Calculated properties

r2SCAN gives a (011)-oriented surface of Ba1 Bi4 O15 Sn4 (No. 36) a specific surface energy of 0.8 J m-2. r2SCAN gives a (113)-oriented surface of In1 Mg1 Rh1 (No. 43) a specific surface energy of 1.1 J m-2. r2SCAN predicts that a (110)-oriented surface of Ag2 O12 V3 Y1 Zn2 (No. 142) has a specific surface energy of 0.8 J m-2. r2SCAN predicts that the (11-20) surface of SiC (P63) has a specific surface energy of 2.6 J m-2. When SiC (phase not stated) is measured, the mean surface energy is 2.8 J/m² (ceramic).